Simulation summary

DFT (r2SCAN) gives the Mg$_{\mathrm{C}}$-C$_{\mathrm{i}}$ associate in C (Fd$\bar{3}$m, No. 227) (net charge -2, C1 with pseudo-Cs symmetry) (remark: the defect has a further local mode, which wasn't calculated) an average distance between the defect C atom and 2 neighboring C atoms of 1.534 Å and a net integrated spin magnetization of 0 Bohr magnetons.